AlN(10-10) with NH2 and H coadsorbed one per site on all first-layer Al and N atoms respectively, band of the symmetric N-H stretch of hydrogen-bonded NH2 bonded to Al and Hf (one mode per cell) at the reacting site after the step N-H* + N-Hf(NH2)3* → (N)2Hf(NH2)2* + NH3 (earlier: HfCl4 binds at N-H and loses Cl as HCl, then NH3 replaces the grafted group's Cl with NH2, releasing HCl (three times)), 0.9 nm² per periodic cell / PBEsol (remark: the product may have lower forms) / average length of the bonds undergoing the stretching vibration: 1.038 Å
monoclinic ZrO2, complex formed by Si on the Zr site and Ta on the Zr site, charge 0, spin 1/2, about C1 symmetry, nucleus: O with 3 Zr at 2.08 to 2.14 Å, 2.79 Å from the atom with the most spin / HSE06 (remark: this charge is never the stable one) / smallest-magnitude principal value of the ¹⁷O hyperfine tensor: -41.4 MHz / oxygen-17 hyperfine interaction tensor eigenvalue with the middle absolute value: -41.6 MHz / largest-magnitude principal value of the ¹⁷O hyperfine tensor: -55.4 MHz / core contribution to the ¹⁷O Fermi contact term: 2.94 MHz
amorphous In-Ga-Zn oxide (In:Ga:Zn = 1:3:6), O atom (bonded to 1 Ga and 3 Zn; 2.71 Å from the defect) at an O vacancy holding one H (charge -1; as H on metal; the missing O was bonded to 1 Ga and 3 Zn; nearest metals Ga at 1.8 Å, Zn at 2.0 Å, Zn at 2.0 Å, Zn at 2.6 Å and In at 3.3 Å) / LAK on r2SCAN geometries (remark: such values missed their lab check; a learned potential made the glass; it may ionize in a larger cell; metals trap two of the electrons, and in HSE06 such forms are almost never as stable as charge +1) / nuclear quadrupole coupling constant C_Q of ¹⁷O: -1.94 MHz
C2H6 adsorbed on hydroxylated bixbyite In2O3(111), with 3.4 bridging OH per nm², coverage 0.56 per nm², intact / r2SCAN+rVV10 / closest nonbonded contact between adsorbate H and surface In: 2.71 Å / largest C-H bond length change upon adsorption: 0.005 Å / largest C-C bond length change upon adsorption: 0.000 Å
clean β-Si3N4(0001) surface, F atom (bonded to Si of the surface; one of 2 alike) of reacted XeF2 (split into Xe (on Si) and 2 × F (on Si)), adsorption density 0.67 nm⁻² / HSE06 ΔSCF on r2SCAN+rVV10 geometries (remark: not checked against measurements; the surface is metastable, as it has a lower form; other products may be lower) / F 1s binding energy shift relative to F bonded to Xe in gas-phase XeF2: 0.64 eV
h-BN (P63/mmc), Be on B's site next to a vacancy of B, at the measured lattice, charge -1, spin 1/2, about C1 symmetry, nucleus: N with 3 B at 1.43 to 1.44 Å, 2.39 Å from the atom with the most spin / r2SCAN on HSE06 geometries / e²Qq/h (¹⁴N): -0.28 MHz / N↑ − N↓ in the atom's Voronoi cell: 0.043 electrons
(V_O + 2H) defect near the interface of Al2SiO5 with the GaN(0001) substrate, Ga-face (0001) GaN/a-Al2SiO5 interface 1, 0.8 Å into the Al2SiO5 / HISS (remark: one site in one model; a lower structure may be missing; the passivant doesn't stay bonded at the defect; its depth differs with its charge; not checked against measurements) / binding energy vs. 2 free H atoms (bound if > 0), Fermi energy at the valence-band maximum of GaN: 9.45 eV
free-standing (10-10) film of hexagonal La2O3, space group P-3m1, 5 cation layers thick, indices based on a 3.9 × 3.9 × 6.1 Å unit cell, bare surfaces / r2SCAN+rVV10 (remark: not checked against measurements) / surface energy (mean of both faces): 1.7 J m⁻² / energy with respect to the hexagonal (P-3m1) bulk polymorph: 492.1 meV per cation / vacuum-level difference ΔE_vac between the two sides (absolute value): 0.03 eV
gaseous Co(CO)2(NO)(SMe2), name: dicarbonyl(dimethyl sulfide)(nitrosyl)cobalt / binary-encounter-Bethe (BEB) theory on G0W0 levels//ωB97X-D3(BJ) (remark: not checked against measurements; spin-contaminated) / total electron-impact ionization cross section at 50 eV: 20.7 Å² / total electron-impact ionization cross section at 70 eV: 22.7 Å² / total electron-impact ionization cross section at 100 eV: 23.0 Å² / total electron-impact ionization cross section at 200 eV: 19.6 Å² / total electron-impact ionization cross section at 500 eV: 12.3 Å² / total electron-impact ionization cross section at 1000 eV: 7.71 Å²
reaction Co(Me-amd)2(g) + 7 CH3CH2OH(g) → Co(s) + 7 CH3CHO(g) + 2 N2(g) + 8 CH4(g), Me-amd: N,N'-dimethylacetamidinate / r2SCAN+rVV10//rev-vdW-DF2 (remark: this method missed its lab check, putting depositions too far uphill) / electronic energy change of the reaction, ΔE: -0.66 eV / reaction free energy at 200 °C with each gas at 1 bar: -7.91 eV / reaction free energy at 300 °C with each gas at 1 bar: -9.17 eV / reaction free energy at 400 °C with each gas at 1 bar: -10.41 eV
protonolysis reaction WBr5 + (CH3)2NNH2 → W(CH3N(CH3)NH)Br4 + HBr in the gas phase / ωB97X-D3(BJ) / W-N bond length in the first product (bond formed by the reaction): 1.88 Å / MBO(W–N) for the new bond in the first product: 1.75 / Hirshfeld charge of W in the first product: 0.44 e / r(H–Br) for the bond formed in the second product: 1.42 Å / Mayer bond order of the second product's new hydrogen–bromine bond: 0.99
F-terminated m-HfO2(-111) (18.3 F nm⁻²), reaction Hf* + 4 F* + SiCl4(g) → Hf vacancy + HfF3Cl(g) + SiFCl3(g) at a top Hf atom (originally bonded to 6 F; already out on the surface, 6.3 Å from its lattice site), rebuilt surface, 1.31 nm² simulation cell / rev-vdW-DF2//r2SCAN+rVV10 (remark: r2SCAN+rVV10 missed its lab check on which materials etch; the surface has many rebuilt forms, and lower ones may exist; the surface is metastable, as it has a lower form) / overall reaction energy, normalized per atom removed: 1.74 eV
O interstitial near the interface of noncrystalline SiO2 on noncrystalline InGaZnO4 (model 2), 6.3 Å into the amorphous InGaZnO4 from interface 2, bonded to 1 Ga + 1 In + 1 Zn at charge +2, bonded to 1 Ga + 1 In + 1 Zn at charge -2 / HSE06 (remark: one site in one model; a metastable level; the defect moves or rebonds away from this site; not converged with the cell's size; its depth differs with its charge; this method missed its lab check) / unrelaxed trap level (-1 → -2, initial-state geometry) above the valence band top of amorphous InGaZnO4: 3.08 eV / Franck-Condon shift in the final state of the -1 → -2 charge transition: 1.71 eV / unrelaxed trap level (-2 → -1, initial-state geometry) above the valence band top of amorphous InGaZnO4: 0.41 eV / Franck-Condon shift in the final state of the -2 → -1 charge transition: 0.96 eV / configuration-coordinate difference ΔQ between the -1 and -2 charge states: 4.0 amu^½ Å
CoCl2 on the Co/Si-terminated (100) surface of CoSi at an initial CH3 coverage of 6.8 nm⁻², slab cell with a surface area of 1.17 nm² / rev-vdW-DF2 (remark: this method missed its lab check on clean surfaces; the layer rearranges into a higher form than its reference, and a lower one may exist) / adsorption energy, with more negative values meaning stronger binding: -2.74 eV / change in E_ads with respect to the pristine surface (positive = less strongly bound): 1.24 eV
thermal-mode ALD Mo on Mo(111) (precursor: MoO2Cl2, co-reactant: B2H6), doses: 10 Pa for 2 s then 100 Pa for 10 s, with 5 s purges / a mean-field microkinetic model on rev-vdW-DF2 (worse than guessing on published processes) (remark: this model missed its lab check; a real surface may go on oxidising; saturation is unsure, as dense layers rebuild the surface; no growth of Mo, with solid B6O favoured; that may be false, as this functional puts deposition too far uphill) / net growth per cycle of molybdenum at a deposition temperature of 200 °C: 0.00 atoms/nm² / net growth per cycle of molybdenum at a deposition temperature of 300 °C: 0.00 atoms/nm²
post-reactive complex in the gas-phase reaction of Hf(CH3O)4 with HBr to give Hf(CH3O)3Br and CH3OH, S = 0 / PW6B95-D3(BJ)//ωB97X-D3(BJ) (remark: not checked against measurements) / H(298 K) − ΣH(free reactants, 298 K): -92.8 kJ/mol